Task: estimate the HSE result for Mg$_{2}$SiTe$_{3}$Se (Cm, No. 8) (remark: doubtful: it includes the strain energy of another functional's geometry).
Answer: energy of mixing from Mg2SiSe4 and Mg2SiTe4 in the I-42m structure 7.504 meV/atom